Computed values

| Crystal | Space group | Theory | Volume [Å³/atom] |
|---|---|---|---|
| TaVN | P4/nmm | PET-OMat-S (machine-learned potential) | 11.8 |
| Al3GaAs4 | P-43m | GFN1-xTB (tight binding) | 22.2 |
| La2LuScO6 | Pm | MACE-MPA-0 (machine-learned potential) | 16.6 |
| Hf4C3N | Pm-3m | DFT (LDA) | 11.8 |